{"formula": "Ba2SnPbOs2O12", "sg": "No. 5", "xc": "LDA", "remark": "doubtful: it includes the strain energy of another functional's geometry", "ΔEf [eV/atom]": -1.9}